Calculated properties

Calculations on P on Ru's site at the coherent twin boundary on (111) in Ru (No. 225) with DFT-r2SCAN yield a Bader charge of P (on the site nearest the fault plane) of -0.39 e, a distance from P to its nearest atom (on the site nearest the fault plane) of 2.665 Å, a Bader charge of P (far from the fault) of -0.41 e, a distance from P to its nearest atom (far from the fault) of 2.697 Å and a relaxation volume (far from the fault) of -1.0 Å³. With DFT-r2SCAN, we obtain for heavily F-doped ZnO (P6₃mc) at a doping level of 8.8×10²⁰ cm⁻³ (2.08% of O replaced) (periodic dopants in charge state q = 0, undoped lattice parameters from r2SCAN, w/o SOC) (remark: the same calculation in HSE06 missed its lab check) an optical effective mass along c (undoped host with as many electrons in rigid bands) of 0.425 m_e and an optical effective mass perpendicular to c (undoped host with as many electrons in rigid bands) of 0.444 m_e. With rev-vdW-DF2//r2SCAN+rVV10, we obtain for the reaction O(surface) + 2 HF(g) → 2 F(surface) + H2O(g) on rearranged form of fluorinated rutile TiO2(110), with terminal F and bridging F, after replacing 5.2 O per nm² by 2 F each (cell area 1.15 nm²) (remark: not checked against measurements; a rebuilt layer, which a real surface needn't reach; sensitive to the slab's thickness) a mean reaction energy (from zero up to this coverage) of -0.84 eV and a mean reaction energy (from 3.5 per nm² up to this coverage) of -0.96 eV. Calculations on the B_i defect in α-quartz SiO2 (No. 154) (most stable configuration of each charge state) with DD-r2SCAN (remark: not checked against measurements) yield a lowest principal value of the elastic dipole (positive if it expands the crystal) (charge +1, Fermi level at the valence band top) of -11.3 eV, a middle principal value of the elastic dipole (positive if it expands the crystal) (charge +1, Fermi level at the valence band top) of 3.4 eV and a highest principal value of the elastic dipole (positive if it expands the crystal) (charge +1, Fermi level at the valence band top) of 22.8 eV. Calculations on interstitial H in a-InGaZnO4 at a reduced density of 5.53 g/cm³ with DD-PBE0 (remark: a learned potential made the glass; not checked against measurements; some of its traps are shallow in r2SCAN, and may ionise in a larger cell) yield a standard deviation over sites of the transition level (+1/-1) of 0.20 eV and a standard deviation over sites of the transition level (+1/-1, after any downhill hop at each charge) of 0.21 eV. With PBE0-D3(BJ), we obtain for the gas-phase reaction Rh(MeCp)(cod) → Rh(MeCp) + cod (cod: 1,5-cyclooctadiene) (remark: not checked against measurements) a bond dissociation enthalpy at 298 K of 358.8 kJ/mol and a reaction entropy at 298 K and 1 bar of 225 J/(mol K). Calculations on Ni on Al's site in IrAl (Pm-3m) with PBEsol + defect scattering theory (remark: not checked against measurements; may not be converged with the cell's size; spin-orbit coupling would change it; it's magnetic in only some functionals) yield a residual resistivity in the dilute limit of 24.9 μΩ cm per at.%. With r2SCAN-D4/SMD//B3LYP-D4 with no outer waters, we obtain for the aqueous conversion of [Cu(CH5N)(H2O)3]⁺ (roughly seesaw, singlet, ligand bound by 1 amine N) to [Cu(CH5N)(H2O)]⁺ (linear, singlet, ligand bound by 1 amine N) (balanced by liquid water; ligand, in any protonation state: methylamine) (remark: not checked against measurements) a standard Gibbs energy change at 25 °C of -7.1 kJ/mol. With DFT-HSE06, we obtain for the Nb_Hf defect in HfO2 (No. 137) (remark: this method missed its lab check on levels) a zero phonon line (hole capture at charge 0) of 4.05 eV, a relaxation energy (hole capture at charge 0) of 1.16 eV, a mean phonon energy (hole capture at charge 0) of 68 meV, a lower bound on the Huang Rhys factor (hole capture at charge 0) of 17.1, a classical barrier to nonradiative capture (hole capture at charge 0) of 1.82 eV and an emission peak if radiative (hole capture at charge 0) of 2.90 eV. With HSE06 on r2SCAN geometries, we obtain for an O atom (neighbours Zn at 1.98 Å (which has 4 O), Zn at 2.06 Å (5 O), Zn at 2.08 Å (4 O), In at 2.36 Å (4 O); 2.64 Å from the defect) at an O vacancy (charge +1; the missing O was bonded to 1 In and 3 Zn; nearest metals In at 1.9 Å, Zn at 2.0 Å, Zn at 2.1 Å, Zn at 2.3 Å and Zn at 3.4 Å) in amorphous indium-zinc oxide (1:3 In:Zn) (remark: a learned potential made the glass; it may ionize in a larger cell; this form is never the stable one in HSE06) a net s spin on the atom (in its PAW sphere) of 0.008 electrons and a net p spin on the atom (in its PAW sphere) of 0.066 electrons. With r2SCAN+rVV10, we obtain for platinum atom replacing molybdenum in a free-standing 2H-MoS2 monolayer (remark: such values missed their lab check) a transition level above valence band (+2/+1) of -0.65 eV, a transition level below conduction band (+2/+1) of 2.42 eV, a transition level relative to the vacuum level (+2/+1) of -6.81 eV, a transition level above valence band (+1/0) of 0.38 eV, a transition level below conduction band (+1/0) of 1.39 eV and a transition level relative to the vacuum level (+1/0) of -5.78 eV. Calculations on the removal of one surface atom as H2O(g) on restructured clean β-Ga2O3(010) after a surface uptake of 10.2 HBr nm⁻² (cell area 1.37 nm²) with RPBE//r2SCAN+rVV10 (remark: not checked against measurements; a rebuilt layer, which a real surface needn't reach; an upper bound) yield a removal energy (at the easiest site found, with any ligands taken from the surface) of 0.58 eV.